Computed values

Task: estimate the harmonic transition-state theory on RPBE//rev-vdW-DF2 result for the reaction cyclo[C(CHCH2)CH(O)CHCHCH]* + O* → cyclo[C(CHCH)CH(O)CHCHCH]* + OH* on Rh(100).
Answer: log10(kf/s⁻¹) at 200 °C, per site at unit coverages -2.0, log10(kf/s⁻¹) at 300 °C, per site at unit coverages 0.5, log10(kf/s⁻¹) at 400 °C, per site at unit coverages 2.2 and log10(k_rev/s⁻¹) at 300 °C, per site at unit coverages 1.3

Q: What does harmonic transition-state theory on rev-vdW-DF2 give for the reaction Mo(N(CH3)2)4* → Mo(CH3NCH2)(N(CH3)2)3* + H* on Mo(110) precovered with 5.7 CH3 per nm² (slab area 1.75 × 10⁻¹⁴ cm² per cell) (remark: this method missed its lab check on clean surfaces' barriers; may be too fast, as any rise to the separated fragments isn't counted)?
A: The base-10 logarithm of the forward reaction rate constant in s⁻¹ at 200 °C is 10.4, the base-10 logarithm of the forward reaction rate constant in s⁻¹ at 300 °C is 10.7 and the base-10 logarithm of the forward reaction rate constant in s⁻¹ at 400 °C is 11.0.

Task: estimate the harmonic transition-state theory on optB88-vdW//rev-vdW-DF2 result for the reaction NH2* → NH* + H* on Ir(111) precovered with 7.8 NH per nm² (1.03 nm² cell) (remark: the same calculation in rev-vdW-DF2 missed its lab check on clean surfaces' barriers; the layer has a lower arrangement that the search missed; the barrier may be far too high, as the path may not begin at the reactant's lowest pose; the barrier may be too low, as DFT didn't follow the whole path).
Answer: base-10 logarithm of the forward reaction rate constant in s⁻¹ at 200 °C -4.5, base-10 logarithm of the forward reaction rate constant in s⁻¹ at 300 °C -1.5, base-10 logarithm of the forward reaction rate constant in s⁻¹ at 400 °C 0.5 and log10(k_rev/s⁻¹) at 300 °C, per site at unit coverages 2.8

Q: What does harmonic transition-state theory on r2SCAN+rVV10//rev-vdW-DF2 give for the reaction Ru(Me-amd)2(CO)2* + O* → Ru(Me-amd)2(CO)* + CO2* on Ru(0001) precovered with 5.0 O per nm² (1.59 nm² cell, Me-amd: N,N'-dimethylacetamidinate) (remark: the same calculation in rev-vdW-DF2 missed its lab check on clean surfaces' barriers; the barrier may be far too high, as the path may not begin at the reactant's lowest pose; a lower path, on which other bonds change too, may exist; the barrier may be too low, as DFT didn't follow the whole path; DFT didn't follow the whole path; may be too fast, as any rise to the separated fragments isn't counted)?
A: The log10(kf/s⁻¹) at 200 °C, per site at unit coverages is -16.6, the log10(kf/s⁻¹) at 300 °C, per site at unit coverages is -11.1 and the log10(kf/s⁻¹) at 400 °C, per site at unit coverages is -7.2.

Task: estimate the harmonic transition-state theory on RPBE//rev-vdW-DF2 result for the reaction Ru(CH3)F4* → RuF4* + CH3* on Al/Ru-terminated RuAl(110) (remark: the barrier may be far too high, as the top wasn't joined to the reactant; no saddle, as the path falls straight to the products).
Answer: base-10 logarithm of the forward reaction rate constant in s⁻¹ at 200 °C 8.0, base-10 logarithm of the forward reaction rate constant in s⁻¹ at 300 °C 8.7, base-10 logarithm of the forward reaction rate constant in s⁻¹ at 400 °C 9.2 and log10(k_rev/s⁻¹) at 300 °C, per site at unit coverages 6.1

Q: What does harmonic transition-state theory on RPBE//rev-vdW-DF2 give for the reaction Ni(tmeda)Cl2* → NiCl2* + tmeda* on Ni/Si-terminated NiSi(111) precovered with 5.2 Cl per nm² (1.54 nm² cell, tmeda: tetramethylethylenediamine) (remark: the layer rearranges into a higher form than its reference, and a lower one may exist; the search may have missed a lower arrangement of the layer; the path may rise further; only an estimate, as no saddle converged; may be too fast, as any rise to the separated fragments isn't counted; may be bound too weakly, as this method favours another spin; the reactant is unbound in this method, so this means little)?
A: The base-10 logarithm of the forward reaction rate constant in s⁻¹ at 200 °C is 5.1, the base-10 logarithm of the forward reaction rate constant in s⁻¹ at 300 °C is 6.3 and the base-10 logarithm of the forward reaction rate constant in s⁻¹ at 400 °C is 7.2.

Q: What does harmonic transition-state theory on RPBE//rev-vdW-DF2 give for cleavage of ZrI2* into ZrI* + I* on a D0₂₃ ZrAl3(110) slab terminated by Al?
A: The base-10 logarithm of the forward reaction rate constant in s⁻¹ at 200 °C is 6.8, the base-10 logarithm of the forward reaction rate constant in s⁻¹ at 300 °C is 7.7, the base-10 logarithm of the forward reaction rate constant in s⁻¹ at 400 °C is 8.4 and the log10(k_rev/s⁻¹) at 300 °C, per site at unit coverages is 7.6.

Q: What does harmonic transition-state theory on optB88-vdW//rev-vdW-DF2 give for the reaction Ni(CH3N(CH3)CH2C(CH3)O)(dmap)* → Ni(dmap)* + CH3N(CH3)CH2C(CH3)O* on Al-terminated Ni2Al3(10-11) (dmap: 1-dimethylamino-2-propoxide) (remark: the same calculation in rev-vdW-DF2 missed its lab check on barriers; a bond is so stretched that an adsorbate may be little more than its pieces)?
A: The base-10 logarithm of the forward reaction rate constant in s⁻¹ at 200 °C is 5.1, the base-10 logarithm of the forward reaction rate constant in s⁻¹ at 300 °C is 6.6 and the base-10 logarithm of the forward reaction rate constant in s⁻¹ at 400 °C is 7.8.

Q: What does harmonic transition-state theory on RPBE//rev-vdW-DF2 give for the reaction Al(dmap)Cl2* → Al(dmap)Cl* + Cl* on Al-terminated NiAl(100) (dmap: 1-dimethylamino-2-propoxide)?
A: The base-10 logarithm of the forward reaction rate constant in s⁻¹ at 200 °C is 12.0, the base-10 logarithm of the forward reaction rate constant in s⁻¹ at 300 °C is 12.1, the base-10 logarithm of the forward reaction rate constant in s⁻¹ at 400 °C is 12.2, the log10(k_rev/s⁻¹) at 300 °C, per site at unit coverages is 9.3 and the log10 of the reaction probability per incident gas molecule at 300 °C is 0.0.

Task: estimate the harmonic transition-state theory on r2SCAN+rVV10//rev-vdW-DF2 result for the reaction AlH(CH3)* → Al(CH3)* + H* on Al/Cu-terminated θ-CuAl2(101) (remark: the same calculation in rev-vdW-DF2 missed its lab check on barriers).
Answer: base-10 logarithm of the forward reaction rate constant in s⁻¹ at 200 °C 11.5, base-10 logarithm of the forward reaction rate constant in s⁻¹ at 300 °C 11.8, base-10 logarithm of the forward reaction rate constant in s⁻¹ at 400 °C 12.1 and log10(k_rev/s⁻¹) at 300 °C, per site at unit coverages 8.6

Q: What does harmonic transition-state theory on r2SCAN+rVV10//rev-vdW-DF2 give for the reaction Hf(NH2)CpCl* → Hf(NH2)(Cp)* + Cl* on Hf/N-terminated HfN(100) (remark: the same calculation in rev-vdW-DF2 missed its lab check on barriers)?
A: The base-10 logarithm of the forward reaction rate constant in s⁻¹ at 200 °C is 8.0, the base-10 logarithm of the forward reaction rate constant in s⁻¹ at 300 °C is 8.8, the base-10 logarithm of the forward reaction rate constant in s⁻¹ at 400 °C is 9.3 and the log10(k_rev/s⁻¹) at 300 °C, per site at unit coverages is 8.4.

Q: What does harmonic transition-state theory on optB88-vdW//rev-vdW-DF2 give for H transfer to the surface (SiH2Cl2* → SiHCl2* + H*) on the Si-terminated TaSi2(10-12) slab with a preadsorbed Br layer of 7.9 atoms nm⁻² (slab area 1.53 × 10⁻¹⁴ cm² per cell) (remark: the same calculation in rev-vdW-DF2 missed its lab check on clean surfaces' barriers; the surface itself rearranges; an adsorbed state may be short-lived; it may split as it lands; the layer has a lower arrangement that the search missed; the layer rearranges into a higher form than its reference, and a lower one may exist; may include a further rebuilding of the surface; the barrier may be far too high, as the top wasn't joined to the reactant; no saddle, as the path falls straight to the products)?
A: The base-10 logarithm of the forward reaction rate constant in s⁻¹ at 200 °C is -8.1, the base-10 logarithm of the forward reaction rate constant in s⁻¹ at 300 °C is -4.9 and the base-10 logarithm of the forward reaction rate constant in s⁻¹ at 400 °C is -2.6.

Q: What does harmonic transition-state theory on rev-vdW-DF2 give for the reaction MoO(OH)Cl2* + H* → MoOCl2* + H2O* on Si-terminated Mo5Si3(110) (remark: this method missed its lab check on barriers; a bond is so stretched that an adsorbate may be little more than its pieces; close to its periodic image, so may depend on the cell's size; the barrier may be far too high, as the path may not begin at the reactant's lowest pose; only an estimate, as no saddle converged)?
A: The log10(kf/s⁻¹) at 200 °C, per site at unit coverages is -7.2, the log10(kf/s⁻¹) at 300 °C, per site at unit coverages is -3.7 and the log10(kf/s⁻¹) at 400 °C, per site at unit coverages is -1.2.

Q: What does harmonic transition-state theory on rev-vdW-DF2 give for the dissociation of adsorbed SiHF3 into adsorbed SiF3 and H on the Co/Si-terminated CoSi2(110) surface (remark: this method missed its lab check on barriers; it probably has a faster way to split)?
A: The base-10 logarithm of the forward reaction rate constant in s⁻¹ at 200 °C is 6.7, the base-10 logarithm of the forward reaction rate constant in s⁻¹ at 300 °C is 7.6, the base-10 logarithm of the forward reaction rate constant in s⁻¹ at 400 °C is 8.2, the log10(k_rev/s⁻¹) at 300 °C, per site at unit coverages is 1.9 and the log10 of the reaction probability per incident gas molecule at 300 °C is -5.9.

Q: What does harmonic transition-state theory on rev-vdW-DF2 give for the reaction H2O2* → 2 OH* on Pt(111) (remark: this method missed its lab check on barriers)?
A: The base-10 logarithm of the forward reaction rate constant in s⁻¹ at 200 °C is 11.1, the base-10 logarithm of the forward reaction rate constant in s⁻¹ at 300 °C is 11.4, the base-10 logarithm of the forward reaction rate constant in s⁻¹ at 400 °C is 11.6, the log10(k_rev/s⁻¹) at 300 °C, per site at unit coverages is -1.6 and the log10 of the reaction probability per incident gas molecule at 300 °C is -0.3.

Task: estimate the harmonic transition-state theory on rev-vdW-DF2 result for the reaction [CH3][N]1[SiH]2[N]([CH3])[C]12[CH3]* → cyclo[C(CH3)N(CH3)SiHN(CH3)]* on Ni(111) (remark: this method missed its lab check on barriers; it probably has a faster way to split; further bonds break past the saddle).
Answer: base-10 logarithm of the forward reaction rate constant in s⁻¹ at 200 °C 4.1, base-10 logarithm of the forward reaction rate constant in s⁻¹ at 300 °C 5.3, base-10 logarithm of the forward reaction rate constant in s⁻¹ at 400 °C 6.1 and log10 of the reaction probability per incident gas molecule at 300 °C 0.0